Computed values

At the r²SCAN+rVV10 level, Ca3Te2Se (space group Immm) shows a r.m.s. amplitude of vibration of selenium parallel to the a axis at 298 K of 0.094 Å, an rms displacement of Se along the b axis at 298 K of 0.105 Å and a root mean square atomic displacement (Se, ∥ c, 298 K) of 0.096 Å.

At the r2SCAN meta-GGA level, α-spodumene (LiAlSi₂O₆) shows a r.m.s. amplitude of vibration of lithium parallel to the a axis at 298 K of 0.128 Å, an rms displacement of Li along the b axis at 298 K of 0.122 Å, a root mean square atomic displacement (Li, ∥ c, 298 K) of 0.141 Å, a r.m.s. amplitude of vibration of aluminum parallel to the a axis at 298 K of 0.062 Å, an rms displacement of Al along the b axis at 298 K of 0.062 Å and a root mean square atomic displacement (Al, ∥ c, 298 K) of 0.062 Å.

According to r²SCAN+rVV10, CsTbCdSe3 (space group Cmcm) has a r.m.s. amplitude of vibration of cesium parallel to the a axis at 298 K of 0.142 Å, an rms displacement of Cs along the b axis at 298 K of 0.131 Å, a root mean square atomic displacement (Cs, ∥ c, 298 K) of 0.186 Å, a r.m.s. amplitude of vibration of terbium parallel to the a axis at 298 K of 0.091 Å, an rms displacement of Tb along the b axis at 298 K of 0.124 Å and a root mean square atomic displacement (Tb, ∥ c, 298 K) of 0.094 Å.

According to r2SCAN meta-GGA, ZnP (space group P1̄) has a r.m.s. amplitude of vibration of zinc parallel to the a axis at 298 K of 0.105 Å, an rms displacement of Zn along the b axis at 298 K of 0.108 Å, a root mean square atomic displacement (Zn, ∥ c, 298 K) of 0.145 Å, a r.m.s. amplitude of vibration of phosphorus parallel to the a axis at 298 K of 0.097 Å, an rms displacement of P along the b axis at 298 K of 0.102 Å and a root mean square atomic displacement (P, ∥ c, 298 K) of 0.103 Å.

At the r2SCAN meta-GGA level, ErNiGa₂ (space group Cmcm) shows a r.m.s. amplitude of vibration of gallium parallel to the a axis at 298 K of 0.082 Å, an rms displacement of Ga along the b axis at 298 K of 0.094 Å and a root mean square atomic displacement (Ga, ∥ c, 298 K) of 0.073 Å.

At the r2SCAN meta-GGA level, Sr₃Gd₄O₉ (space group R3) shows a root mean square atomic displacement (Sr, ∥ c, 298 K) of 0.105 Å, a r.m.s. amplitude of thermal vibration of Sr transverse to the c-axis at T = 298 K of 0.089 Å, a root mean square atomic displacement (Gd, ∥ c, 298 K) of 0.072 Å, a r.m.s. amplitude of thermal vibration of Gd transverse to the c-axis at T = 298 K of 0.072 Å, a root mean square atomic displacement (O, ∥ c, 298 K) of 0.107 Å and a r.m.s. amplitude of thermal vibration of O transverse to the c-axis at T = 298 K of 0.100 Å.

At the r2SCAN meta-GGA level, CaTe₂O₅ (space group Pbcn) shows a r.m.s. amplitude of vibration of calcium parallel to the a axis at 298 K of 0.110 Å, an rms displacement of Ca along the b axis at 298 K of 0.097 Å, a root mean square atomic displacement (Ca, ∥ c, 298 K) of 0.097 Å, a r.m.s. amplitude of vibration of tellurium parallel to the a axis at 298 K of 0.096 Å, an rms displacement of Te along the b axis at 298 K of 0.102 Å and a root mean square atomic displacement (Te, ∥ c, 298 K) of 0.125 Å.

At the r²SCAN+U level, MnGaMoO₆ (space group P4₂nm) shows a root mean square atomic displacement (Mn, ∥ c, 298 K) of 0.049 Å, a r.m.s. amplitude of thermal vibration of Mn transverse to the c-axis at T = 298 K of 0.052 Å, a root mean square atomic displacement (Ga, ∥ c, 298 K) of 0.054 Å, a r.m.s. amplitude of thermal vibration of Ga transverse to the c-axis at T = 298 K of 0.063 Å, a root mean square atomic displacement (Mo, ∥ c, 298 K) of 0.048 Å and a r.m.s. amplitude of thermal vibration of Mo transverse to the c-axis at T = 298 K of 0.054 Å.